Formula & Symmetry & Theory & Result \\
\hline
C$_{2}$O$_{6}$TlY & #15 & r2SCAN & carbon 2p occupation number per atom 1.4; VBM-referenced center of mass of the occupied C 2p partial DOS -6.17 eV; oxygen 2p occupation number per atom 4.7; VBM-referenced center of mass of the occupied O 2p partial DOS -3.28 eV \\
ClPZn$_{2}$ & #122 & r2SCAN & zinc 3d occupation number per atom 10; VBM-referenced center of mass of the occupied Zn 3d partial DOS -6.20 eV; phosphorus 3p occupation number per atom 4.7; VBM-referenced center of mass of the occupied P 3p partial DOS -1.60 eV; chlorine 3p occupation number per atom 5.7; VBM-referenced center of mass of the occupied Cl 3p partial DOS -3.87 eV \\
BiCuOS & P4/nmm & r2SCAN & oxygen 2p occupation number per atom 4.9; VBM-referenced center of mass of the occupied O 2p partial DOS -4.78 eV; sulfur 3p occupation number per atom 5.0; VBM-referenced center of mass of the occupied S 3p partial DOS -3.73 eV \\
rhombohedral Rb$_{2}$LiZnF$_{6}$ & R$\bar{3}$m & r2SCAN & rubidium 4p occupation number per atom 6.0; barycentre of the filled part of the Rb 4p band referenced to the Fermi energy -7.02 eV; zinc 3d occupation number per atom 9.7; barycentre of the filled part of the Zn 3d band referenced to the Fermi energy -4.59 eV; fluorine 2p occupation number per atom 5.7; barycentre of the filled part of the F 2p band referenced to the Fermi energy -1.74 eV \\
I$_{6}$In$_{3}$Na$_{2}$Rb & #12 & r2SCAN+rVV10 & rubidium 4p occupation number per atom 6.0; VBM-referenced center of mass of the occupied Rb 4p partial DOS -10.76 eV; indium 5s occupation number per atom 2.0; VBM-referenced center of mass of the occupied In 5s partial DOS -2.90 eV; indium 5p occupation number per atom 1.0; iodine 5p occupation number per atom 5.5 \\
chalcopyrite InLiTe$_{2}$ & - & r2SCAN+rVV10 & indium 5s occupation number per atom 1.1; VBM-referenced center of mass of the occupied In 5s partial DOS -5.60 eV; indium 5p occupation number per atom 1.7; tellurium 5s occupation number per atom 1.7; VBM-referenced center of mass of the occupied Te 5s partial DOS -10.31 eV; tellurium 5p occupation number per atom 4.6 \\
Mo$_{2}$PtRh$_{6}$ & #12 & r2SCAN & molybdenum 4d occupation number per atom 5.0; barycentre of the filled part of the Mo 4d band referenced to the Fermi energy -3.12 eV; rhodium 4d occupation number per atom 8.2; barycentre of the filled part of the Rh 4d band referenced to the Fermi energy -3.07 eV; platinum 5d occupation number per atom 8.8; barycentre of the filled part of the Pt 5d band referenced to the Fermi energy -4.04 eV \\
Ga$_{3}$Ti$_{2}$Zn & #65 & r2SCAN & gallium 4p occupation number per atom 2.5; barycentre of the filled part of the Ga 4p band referenced to the Fermi energy -3.64 eV \\
SrCaZnAsP & Cmc21 & r2SCAN & zinc 3d occupation number per atom 10; VBM-referenced center of mass of the occupied Zn 3d partial DOS -7.06 eV; arsenic 4s occupation number per atom 1.8; VBM-referenced center of mass of the occupied As 4s partial DOS -10.31 eV; arsenic 4p occupation number per atom 4.8; VBM-referenced center of mass of the occupied As 4p partial DOS -1.90 eV \\
InN$_{2}$PTi$_{4}$ & #187 & r2SCAN & phosphorus 3p occupation number per atom 3.7; barycentre of the filled part of the P 3p band referenced to the Fermi energy -3.90 eV; nitrogen 2p occupation number per atom 4.1; barycentre of the filled part of the N 2p band referenced to the Fermi energy -5.58 eV \\
GeInPt & #166 & r2SCAN & germanium 4s occupation number per atom 1.5; barycentre of the filled part of the Ge 4s band referenced to the Fermi energy -8.65 eV; germanium 4p occupation number per atom 2.5; barycentre of the filled part of the Ge 4p band referenced to the Fermi energy -3.89 eV \\
Y2FeAl3 & P63/mmc & r2SCAN & yttrium 4d occupation number per atom 2.2; barycentre of the filled part of the Y 4d band referenced to the Fermi energy -1.98 eV; iron 3d occupation number per atom 6.6; barycentre of the filled part of the Fe 3d band referenced to the Fermi energy -2.61 eV; aluminum 3p occupation number per atom 2.4; barycentre of the filled part of the Al 3p band referenced to the Fermi energy -2.84 eV \\
Ba$_{2}$CaCeCu$_{2}$Gd$_{2}$O$_{14}$Ti$_{2}$ & #99 & r2SCAN+U & titanium 3d occupation number per atom 1.9; VBM-referenced center of mass of the occupied Ti 3d partial DOS -4.05 eV; oxygen 2p occupation number per atom 5.0; VBM-referenced center of mass of the occupied O 2p partial DOS -2.89 eV \\
Al$_{2}$CuF$_{2}$O$_{7}$Si$_{2}$ & #62 & r2SCAN+U & copper 3d occupation number per atom 9.2; VBM-referenced center of mass of the occupied Cu 3d partial DOS -2.86 eV; aluminum 3p occupation number per atom 0.6; VBM-referenced center of mass of the occupied Al 3p partial DOS -4.80 eV; silicon 3p occupation number per atom 0.9; VBM-referenced center of mass of the occupied Si 3p partial DOS -4.64 eV \\
Ac3SbN2 & Cmcm & r2SCAN+rVV10 & antimony 5p occupation number per atom 3.8; VBM-referenced center of mass of the occupied Sb 5p partial DOS -0.89 eV; nitrogen 2p occupation number per atom 3.7; VBM-referenced center of mass of the occupied N 2p partial DOS -1.65 eV \\
K(NH3)2Cl & C2/c & r2SCAN+rVV10 & potassium 3p occupation number per atom 6.0; VBM-referenced center of mass of the occupied K 3p partial DOS -11.40 eV; nitrogen 2p occupation number per atom 4.4; VBM-referenced center of mass of the occupied N 2p partial DOS -3.78 eV; hydrogen 1s occupation number per atom 0.5; VBM-referenced center of mass of the occupied H 1s partial DOS -5.61 eV \\
DyFe4Ge2 & P42/mnm & r2SCAN & dysprosium 5d occupation number per atom 2.4; barycentre of the filled part of the Dy 5d band referenced to the Fermi energy -2.47 eV; iron 3d occupation number per atom 6.7; barycentre of the filled part of the Fe 3d band referenced to the Fermi energy -2.70 eV; germanium 4s occupation number per atom 1.4; barycentre of the filled part of the Ge 4s band referenced to the Fermi energy -9.44 eV \\
LaZr$_{5}$ & #187 & r2SCAN & lanthanum 5d occupation number per atom 2.6; barycentre of the filled part of the La 5d band referenced to the Fermi energy -1.18 eV; lanthanum 4f occupation number per atom 0.2; barycentre of the filled part of the La 4f band referenced to the Fermi energy -0.65 eV; zirconium 4d occupation number per atom 3.0; barycentre of the filled part of the Zr 4d band referenced to the Fermi energy -1.40 eV \\
NH$_{4}$In(C$_{2}$O$_{4}$)$_{2}$·2H$_{2}$O & #180 & r2SCAN+rVV10 & indium 5p occupation number per atom 0.8; VBM-referenced center of mass of the occupied In 5p partial DOS -5.42 eV; carbon 2p occupation number per atom 1.9; VBM-referenced center of mass of the occupied C 2p partial DOS -6.10 eV; oxygen 2p occupation number per atom 4.7; VBM-referenced center of mass of the occupied O 2p partial DOS -2.99 eV \\
Ba$_{5}$Ga$_{5}$Sb & #187 & r2SCAN & barium 5p occupation number per atom 5.9; barycentre of the filled part of the Ba 5p band referenced to the Fermi energy -14.54 eV; gallium 4s occupation number per atom 1.3; barycentre of the filled part of the Ga 4s band referenced to the Fermi energy -6.09 eV; gallium 4p occupation number per atom 2.6; antimony 5s occupation number per atom 1.8 \\
F$_{5}$LiNaRh & #15 & r2SCAN & rhodium 4d occupation number per atom 7.1; VBM-referenced center of mass of the occupied Rh 4d partial DOS -2.00 eV; fluorine 2p occupation number per atom 5.6; VBM-referenced center of mass of the occupied F 2p partial DOS -4.35 eV \\
Tl3LaPu2S6 & C2/m & r2SCAN+rVV10 & thallium 6s occupation number per atom 1.9; VBM-referenced center of mass of the occupied Tl 6s partial DOS -4.74 eV; thallium 6p occupation number per atom 0.9; lanthanum 5d occupation number per atom 1.7; lanthanum 4f occupation number per atom 0.2; VBM-referenced center of mass of the occupied La 4f partial DOS -2.11 eV \\
MnRh4Zn5 & C2/m & r2SCAN & manganese 3d occupation number per atom 5.5; barycentre of the filled part of the Mn 3d band referenced to the Fermi energy -2.90 eV; rhodium 4d occupation number per atom 8.8; barycentre of the filled part of the Rh 4d band referenced to the Fermi energy -2.30 eV; zinc 3d occupation number per atom 10; barycentre of the filled part of the Zn 3d band referenced to the Fermi energy -7.22 eV \\
Ba$_{3}$Ga$_{2}$N$_{4}$ & #15 & r2SCAN & nitrogen 2p occupation number per atom 4.5; VBM-referenced center of mass of the occupied N 2p partial DOS -1.56 eV \\